Simulation summary

crystal & space group & case & method & D(E) averaged from about 0.4 eV below to about 0.4 eV above E_F [states/eV per atom] \\
\hline
SbTaS2Se2 & P-6m2 & substitutional iodine impurity at the sulfur site, 25% I substitution & DFT-r2SCAN & 0.519 \\
FeS & P4/nmm & - & vdW-DF-cx & 0.588 \\